DFT results

(11-20)-oriented ordered In0.5Ga0.5Sb0.5As0.5 surface (space group P3m1), t_film = 6.4 Å by PET-MAD-S 1.6 (machine-learned potential) -> surface energy 0.41 J/m2